First-principles data

r²SCAN+rVV10 gives YCe2Cs2S6 in C2/m a calculated band-gap energy of 0.00 eV.
DFT (r2SCAN) predicts that MoWC in P21/c has a calculated band-gap energy of 0.00 eV.
hybrid DFT (HSE06) gives NaCsO in P4/nmm a calculated band-gap energy of 3.52 eV.
DFT (r2SCAN) predicts that PtCrGeO6 in P42nm has a calculated band-gap energy of 0.14 eV.
Experiment gives Mg2Ge (Fm-3m) a band gap of 0.55 eV (cubic). hybrid DFT (HSE06) predicts that antifluorite Mg2Ge in Fm-3m has a calculated band-gap energy of 0.51 eV.
hybrid DFT (HSE06) predicts that InSrNa2F8 in Pmmm has a calculated band-gap energy of 0.00 eV.
r²SCAN+rVV10 gives SnZnBa2S5 in Cmc21 a calculated band-gap energy of 0.90 eV.
DFT (r2SCAN) gives CrAg3O4Cl in P4/nmm a calculated band-gap energy of 1.33 eV.
hybrid DFT (HSE06) predicts that La2SiP4 in P21/m has a calculated band-gap energy of 0.00 eV.
hybrid DFT (HSE06) predicts that CoAc2CaO6 in P21/c has a calculated band-gap energy of 3.14 eV.
r²SCAN+rVV10 gives Ba6Si2I3Br in C2/m a calculated band-gap energy of 0.00 eV.
r²SCAN+rVV10 predicts that CdHgAt4 in P-4m2 has a calculated band-gap energy of 1.03 eV.